Calculated properties

Q: What does r2SCAN give for LiInW2O8 (C2/c)?
A: The magnetic moment is 0.00 Bohr magnetons per atom.

Q: What does r2SCAN+rVV10 give for GeS2 (P42/nmc)?
A: The D_calc is 3.42 g/cm³, the energy relative to competing phases is 26 meV/atom and the atomization energy per atom is 3.78 eV per atom.
Experiment gives GeS2 (orthorhombic, Fdd2) a density of 2.94 g/cm³ (single crystal). Experiment gives GeS2 (phase not stated) a cohesive energy of 3.63 eV per atom (heats of formation).

Task: estimate the r2SCAN+DMFT at 600 K with a fixed double counting, paramagnetic, with an assumed rate for phonons result for Co₇Mn (Fm-3m, No. 225).
Answer: ρ(T = 600 K) calculated within DMFT 28 μΩ cm and S (DMFT, 600 K) 10.1 uV/K

Q: What does r2SCAN+rVV10 give for ScBiSe₃ (P2₁/m, No. 11)?
A: The D_calc is 5.95 g/cm³, the energy relative to competing phases is 35 meV/atom and the atomization energy per atom is 4.15 eV per atom.

Task: estimate the r2SCAN, for the best-conducting or the mean polarisation result for Sc₂LaS₄ (Pnma, No. 62) (remark: above a zero of ε1 at 1.33 eV that is too damped to count).
Answer: lowest plasmon excitation energy (polarization-averaged or polarized along the best-conducting direction) 17.42 eV

Q: What does r2SCAN give for Li2Au6In (P42/mnm)?
A: The D_calc is 14.22 g/cm³, the energy relative to competing phases is 17 meV/atom, the atomization energy per atom is 3.26 eV per atom and the DOS at E_F is 0.25 per eV per atom.

Q: What does phonons at Γ and the response to a field (r2SCAN+rVV10) give for Sr3P4 (Fdd2)?
A: The static dielectric constant used in AMSET is 14.3 and the polar phonon effective energy ħω_eff is 27 meV.

Q: What does r2SCAN give for GaCuSeS (Cc, No. 9) (temperature: 300)?
A: The LTC in the direction of easiest heat flow at room temperature from the phonon Boltzmann equation at the r2SCAN level is 8.60 W m-1 K-1, the lattice contribution to the thermal conductivity at room temperature (directional average, single isotope per element, r2SCAN + BTE) is 7.79 W m-1 K-1, the τ_4ph⁻¹/τ_tot⁻¹ for heat-carrying modes (r2SCAN-BTE, T = 300 K) is 11.0 %, the thermal-conductivity-weighted median phonon mean free path at room temperature from r2SCAN BTE calculations is 167.3 nm, the κ_lat along the a axis at room temperature from the phonon Boltzmann equation in r2SCAN is 7.79 W m-1 K-1 and the b-axis κ_l at room temperature obtained by solving the BTE with the r²SCAN functional is 6.95 W m-1 K-1.

Task: estimate the r2SCAN result for RbHI₂ (I4/mcm, No. 140).
Answer: enthalpy of formation -0.88 eV per atom

Task: estimate the r2SCAN result for Sr3Ga2O6 (I4/mmm).
Answer: volume per atom 13.6 A^3/atom

Q: What does r2SCAN give for Cd₃Mg₂Se₅ (Cmc2₁, No. 36)?
A: The D_calc is 4.66 g/cm³, the energy relative to competing phases is 2 meV/atom and the atomization energy per atom is 2.97 eV per atom.

Task: estimate the r2SCAN result for Ru₂Lu₃Ge₃ (Cmcm, No. 63).
Answer: K_0 120 GPa